La2NiGe3 (Pmm2) by DFT (PBEsol) -> phonon-limited resistivity at 300 K 79.9 μΩ cm